| crystal | space group | functional | formation energy from the elements [eV per atom] |
|---|---|---|---|
| AgCsBr₃ | P6₃/mmc | r2SCAN meta-GGA | -1.1 |